First-principles data

According to r2SCAN+rVV10, Bi2RuO5 [Immm] has a volume of 13 Å³ per atom.

At the r2SCAN+U level, ScFe$_2$O$_2$F$_5$ [P2$_1$/c, no. 14] shows a bulk modulus of 91 GPa.

According to HSEsol, CuNa$_2$Sb [Cmcm, no. 63] has a calculated band gap of 1.0 eV.

According to r2SCAN, Zn$_{11}$Hf$_3$ [Immm, no. 71] has a calculated band gap of 0.0 eV.

At the r2SCAN+rVV10 level, HfP$_2$Se$_7$ [Fdd2, no. 43] shows a magnetic moment of 0.0 μB per atom.

At the r2SCAN+rVV10 level, BiGeTe$_3$ [P$\bar{3}$1m, no. 162] shows a density of 6.48 g/cm³, an energy above competing phases of -28 meV/atom and a cohesive energy of 3.01 eV/atom.

According to r2SCAN+U, MoAsO$_4$ [Cc, no. 9] has a volume of 11 Å³ per atom.

At the r2SCAN level, FeNb$_2$ [Cmcm, no. 63] shows a formation energy of 0.1 eV per atom.

At the r2SCAN+rVV10 level, HfIrSiTe6 [P312] shows a volume of 28 Å³ per atom.

At the PBEsol+DMFT at 600 K with a fixed double counting level, Co$_2$YCaN$_2$ [P$\bar{4}$m2, no. 115] (double counting: fixed, bands: pbesol, kelvin: 600) shows a magnetic ions' share of the states at the poorer edge of the gap by DMFT, taken as 0 if there is no gap or a wide band sets it of 0.00 %.

At the r2SCAN+U level, FeNi$_2$F$_7$ [P$\bar{1}$, no. 2] shows a largest atomic moment of 4.08 μB, a magnetisation of 0.08 T and a lead of parallel spins over the best other order of -52 meV per magnetic atom.

At the r2SCAN level, CrMoB$_4$ [P3m1, no. 156] shows a magnetic moment of 0.0 μB per atom.

According to r2SCAN, Re$_2$W$_2$ScC$_4$ [P3m1, no. 156] has a magnetic moment of 0.0 μB per atom.

According to G₀W₀@r2SCAN (with r2SCAN's spin-orbit coupling added), NaSbSe2 [C2/c] has a calculated least direct gap by G0W0 with spin-orbit coupling of 1.15 eV and a calculated excess of the least direct gap over the band gap by G0W0 with spin-orbit coupling of 0.03 eV.

According to r2SCAN, Co$_6$B [Pmmn, no. 59] has a density of 8.57 g/cm³, an energy above competing phases of 31 meV/atom, a cohesive energy of 4.99 eV/atom and a states at Fermi level of 0.77 per eV per atom.

According to r2SCAN+U, CoPtGa2O6 [R-3m] has a largest atomic moment of 2.50 μB, a magnetisation of 0.00 T and a lead of parallel spins over the best other order of -7 meV per magnetic atom.